[PBEsol] CdCl₆In₂Sr (R3), on the lattice of CaIn2CdCl6: GH = 3.40 GPa, modulus of elasticity (Hill average) = 9.80 GPa, single-crystal elastic constant C11 = 50.54 GPa, single-crystal elastic constant C12 = 46.75 GPa, single-crystal elastic constant C13 = 28.56 GPa
[PBEsol] CdIn₄La₄Mg₄Zn₃ (P4̄3m) (remark: doubtful: differences from other cells or methods may come from unequal k-meshes, smearings or other settings): GH = 19.48 GPa, modulus of elasticity (Hill average) = 52.16 GPa, single-crystal elastic constant C11 = 72.28 GPa, single-crystal elastic constant C12 = 44.58 GPa, single-crystal elastic constant C44 = 24.49 GPa
[PET-MAD-S 1.6 (machine-learned potential)] Nb₂TaW₅ (Cmcm): GH = 83.05 GPa, modulus of elasticity (Hill average) = 217.2 GPa, ω_max(Γ) of the simulation cell = 228.8 cm^-1, E − E(I4/mmm ordering) = -3.332 meV/atom, polycrystalline Poisson's ratio ν (Hill average) = 0.308, polycrystalline longitudinal elastic wave velocity vl = 4.322 km/s
[PBEsol] cesium tetrafluoromanganate(II) (I4/mmm): GH = 14.42 GPa, modulus of elasticity (Hill average) = 38.08 GPa, maximum atom-resolved spin moment = 4.261 Bohr magnetons, polycrystalline Poisson's ratio ν (Hill average) = 0.320, polycrystalline longitudinal elastic wave velocity vl = 3.339 km/s, transverse elastic wave velocity in the polycrystal = 1.718 km/s
[MACE-MPA-0 (machine-learned potential)] Co₄NbRu₂Ta (Pmm2): GH = 98.56 GPa, modulus of elasticity (Hill average) = 260.8 GPa, polycrystalline Poisson's ratio ν (Hill average) = 0.323, polycrystalline longitudinal elastic wave velocity vl = 5.790 km/s, transverse elastic wave velocity in the polycrystal = 2.961 km/s, ΘD (elastic) = 418.5 K
[MACE-MPA-0 (machine-learned potential)] Nb4W2CoPt (R-3m): GH = 61.32 GPa, modulus of elasticity (Hill average) = 168.4 GPa, single-crystal elastic constant C11 = 315.2 GPa, single-crystal elastic constant C12 = 184.5 GPa, single-crystal elastic constant C13 = 168.6 GPa, single-crystal elastic constant C33 = 316.8 GPa
[PET-OMat-S (machine-learned potential)] Ir₄Ni₃V (I4/mmm): GH = 131.2 GPa, modulus of elasticity (Hill average) = 338.1 GPa, single-crystal elastic constant C11 = 410.6 GPa, single-crystal elastic constant C12 = 196.9 GPa, single-crystal elastic constant C13 = 208.7 GPa, single-crystal elastic constant C33 = 354.5 GPa
[PET-OMAD-S (machine-learned potential)] HgIr₇ (Fm3̄m), on the lattice of Ir7In: GH = 176.4 GPa, modulus of elasticity (Hill average) = 443.0 GPa, single-crystal elastic constant C11 = 481.5 GPa, single-crystal elastic constant C12 = 212.9 GPa, single-crystal elastic constant C44 = 211.7 GPa, polycrystalline Poisson's ratio ν (Hill average) = 0.256
[PET-OMat-S (machine-learned potential)] Al₄CuGdGe₂ (R3̄m): GH = 43.27 GPa, modulus of elasticity (Hill average) = 108.0 GPa, single-crystal elastic constant C11 = 139.9 GPa, single-crystal elastic constant C12 = 45.71 GPa, single-crystal elastic constant C13 = 40.21 GPa, single-crystal elastic constant C33 = 113.7 GPa
[PET-OMat-S (machine-learned potential)] MoPt₃Si₅ (P3m1): GH = 24.11 GPa, modulus of elasticity (Hill average) = 68.69 GPa, single-crystal elastic constant C11 = 181.3 GPa, single-crystal elastic constant C12 = 133.1 GPa, single-crystal elastic constant C13 = 128.0 GPa, single-crystal elastic constant C33 = 225.6 GPa
[PET-OMat-S (machine-learned potential)] FeNi₃Pt (Cmcm): GH = 87.45 GPa, modulus of elasticity (Hill average) = 226.4 GPa, polycrystalline Poisson's ratio ν (Hill average) = 0.294, polycrystalline longitudinal elastic wave velocity vl = 5.051 km/s, transverse elastic wave velocity in the polycrystal = 2.727 km/s, ΘD (elastic) = 395.2 K
[MACE-MPA-0 (machine-learned potential)] Co₂MoRu₃ (P6̄m2): GH = 112.8 GPa, modulus of elasticity (Hill average) = 296.7 GPa, single-crystal elastic constant C11 = 431.8 GPa, single-crystal elastic constant C12 = 202.3 GPa, single-crystal elastic constant C13 = 172.5 GPa, single-crystal elastic constant C33 = 457.7 GPa